First-principles data

CTi₂ (space group No. 62) by r2SCAN → wavelength of the dip in R(λ) 530 nm, reflectivity at the dip 39 %
Cr₂CsFeO₈ (space group No. 12) by HSE06 → largest unsigned sphere-projected magnetic moment among iron sites 4.04 μ_B
Mo₄V₅ (space group No. 139) by r2SCAN → shear modulus 54.3 GPa, Young's modulus E 151 GPa, lateral contraction ratio ν 0.39, D_calc 8.30 g/cc, bulk modulus −V(∂P/∂V) 228 GPa, universal anisotropy factor AU 2.1
Sc₃Se₂Te₂ (space group No. 12) by r2SCAN+rVV10 → ε1 at 633 nm 9.5, dielectric loss factor ε″ at 633 nm wavelength 3.9
half-Heusler ErPtSb by r2SCAN → me* 0.06 m₀
AlIr₄Sn₃Y₂ (space group No. 115) by r2SCAN → N(EF) 0.62 per eV per atom
Ag₄Ga₂Mg₃ (space group No. 12) by r2SCAN → average net Bader charge per Mg atom 1.57 e, average net Bader charge per Ag atom -0.95 e, average net Bader charge per Ga atom -0.46 e
LiAgSe (space group Fddd) by r2SCAN → computed energy band gap 1.90 eV
CaP₁₅ (space group No. 2) by r2SCAN+rVV10 → average volume per atom 20.5 Å³ per atom
Ag₂S₂Se₂SiSr (space group No. 5) by HSE06 → computed smallest direct gap 1.78 eV, computed band gap including spin-orbit coupling 1.35 eV
AuIn₂La₅ (space group No. 55) by r2SCAN → computed energy band gap 0.00 eV
SrIr2InSn (space group P4/nmm), 119Sn Mössbauer spectrum by r2SCAN → tin isomer shift referenced to SnO₂ or CaSnO₃ 1.52 mm/s, Sn Mössbauer ΔEQ 0.62 mm/s, Vzz(Sn) -7.46 ×10²¹ V/m², Sn-site field-gradient asymmetry parameter 0.00
Al₂AsP (space group No. 122) by GW (G₀W₀@r2SCAN) → computed energy band gap 2.52 eV
cubic perovskite O₃SnSr by r2SCAN → bulk modulus K 167 GPa
Cr₂Fe₃O₂₄P₆Sb (space group No. 1) by r2SCAN+U → iron 3d occupation number per atom 5.6, centre of gravity of the occupied Fe 3d states with respect to the top of the valence band -7.90 eV, chromium 3d occupation number per atom 4.3, centre of gravity of the occupied Cr 3d states with respect to the top of the valence band -2.02 eV, antimony 5s occupation number per atom 0.7, centre of gravity of the occupied Sb 5s states with respect to the top of the valence band -12.75 eV
Bi₂CsK₂Rb₃ (space group No. 156) by r2SCAN+rVV10 shifted to the HSE06 gap → refractive index extrapolated to infinite wavelength 2.76, ε∞ 7.64, refractive index at 589 nm 2.25, long-wavelength birefringence 0.153, optical anisotropy Δn (589 nm) 0.197, photon energy at which the direct absorption coefficient reaches 1 μm⁻¹ 0.69 eV